DFT results

1. 4H-silicon carbide, point defect B_Si, 4H polytype, charge 0, spin 1/2, on the hexagonal site of Si, about Cs symmetry, nucleus: B with 3 C at 1.65 to 1.66 Å, part of the defect, 2.41 Å from the atom with the most spin: PBEsol on HSE06 geometries isotropic ¹¹B hyperfine coupling a 3.86 MHz, axial ¹¹B hyperfine coupling b (A∥ = a + 2b) 1.64 MHz, quadrupole coupling eQVzz/h of ¹¹B 3.33 MHz, net spin on the atom (in its Voronoi cell) 0.024 electrons
2. h-boron nitride (P6₃/mmc), point defect V_B, at the measured lattice, charge -1, spin 1, about D3h symmetry, nucleus: B with 3 N at 1.44 to 1.45 Å, 3.77 Å from the atom with the most spin, mean of 6 alike: r²SCAN on HSE06 geometries (remark: in a test radical the isotropic part was over 25% off the all-electron value) isotropic ¹¹B hyperfine coupling a 2.68 MHz, axial ¹¹B hyperfine coupling b (A∥ = a + 2b) 0.49 MHz
3. quartz (silicon dioxide) (P3₂21), Cuᵢ–B_Si, charge -1, spin 1/2, about C2 symmetry, nucleus: B with 4 O at 1.43 to 1.51 Å, part of the defect, 2.65 Å from the atom with the most spin: PBEsol on HSE06 geometries (remark: this charge is never the stable one) isotropic ¹¹B hyperfine coupling a 0.66 MHz, axial ¹¹B hyperfine coupling b (A∥ = a + 2b) 0.31 MHz, quadrupole coupling eQVzz/h of ¹¹B -0.84 MHz, net spin on the atom (in its Voronoi cell) 0.001 electrons
4. silicon, Crᵢ–B_Si, charge +1, spin 2, about Cs symmetry, nucleus: B with 4 Si at 2.09 to 2.19 Å and 1 Cr at 2.23 Å, part of the defect, 2.23 Å from the atom with the most spin: r²SCAN on HSE06 geometries (remark: in a test radical the isotropic part was over 25% off the all-electron value) isotropic ¹¹B hyperfine coupling a -8.36 MHz, axial ¹¹B hyperfine coupling b (A∥ = a + 2b) -1.14 MHz
5. zircon-type hafnium orthosilicate, point defect B_Si, charge +1, spin 1, about C2v symmetry, nucleus: B with 4 O at 1.41 to 1.55 Å, part of the defect, 1.55 Å from the atom with the most spin: PBEsol on HSE06 geometries (remark: a lower, rearranged state exists; another electronic state than HSE06's) isotropic ¹¹B hyperfine coupling a -12.7 MHz, axial ¹¹B hyperfine coupling b (A∥ = a + 2b) -0.82 MHz, quadrupole coupling eQVzz/h of ¹¹B -1.01 MHz, net spin on the atom (in its Voronoi cell) -0.025 electrons
6. wurtzite GaN (P63mc), B on Ga's site next to B on Ga's site, charge +1, spin 1/2, about C1 symmetry, nucleus: B with 4 N at 1.60 to 1.66 Å, part of the defect, 1.6 Å from the atom with the most spin: HSE (remark: in a test radical the isotropic part was over 25% off the all-electron value) isotropic ¹¹B hyperfine coupling a -22.8 MHz, axial ¹¹B hyperfine coupling b (A∥ = a + 2b) 2.77 MHz
7. disilicon dinitride oxide (Cmc2₁), point defect B_Si, charge +1, spin 1, about C1 symmetry, nucleus: B with 1 O at 1.42 Å and 3 N at 1.53 to 1.65 Å, part of the defect, 1.63 Å from the atom with the most spin: HSE (remark: in a test radical the isotropic part was over 25% off the all-electron value) isotropic ¹¹B hyperfine coupling a -15.7 MHz, axial ¹¹B hyperfine coupling b (A∥ = a + 2b) 0.88 MHz